DFT results

HSE06@PBE predicts that Sr2GaTaO6 in I4/m has a theoretical smallest valence-to-conduction band gap at the same k-point of 6.020 eV.